First-principles data

r²SCAN+rVV10 gives a wurtzite-phase Al₀.₆₇Sc₀.₃₃N(0001) capacitor with IrO₂-terminated SrIrO₃(001) top and bottom electrodes shorted together (8 cation planes thick, ordered alloy with zigzag chains of the rarer cation, cubic perovskite SrIrO3 strained to fit the film, single domain, polarity named as it started, at the interface that the polarization points toward) (remark: not checked against measurements; the electrode is strained by up to 5.1%; the film didn't stay uniform, so its phase and any polarization are only the starting ones; an electrode reconstructed; an interface reacted) an areal density of contacts from the film's Sc to the electrode's Ir of 8.4 per nm², a shortest length of contacts from the film's Sc to the electrode's Ir of 2.52 Å, a mean length of contacts from the film's Sc to the electrode's Ir of 3.02 Å, an areal density of contacts from the film's Sc to the electrode's Sr of 2.4 per nm², a shortest length of contacts from the film's Sc to the electrode's Sr of 3.80 Å and a mean length of contacts from the film's Sc to the electrode's Sr of 4.09 Å.